Task: estimate the HSE06 on r²SCAN geometries result for an O atom (bonded to 3 In at 2.05 to 2.12 Å) in low-density amorphous structure of InGaZnO4 at 4.75 grams per cubic centimetre (pristine, quenched model 8) (remark: such values missed their lab check; a learned potential made the glass).
Answer: ¹⁷O NMR quadrupolar coupling parameter C_Q 4.84 MHz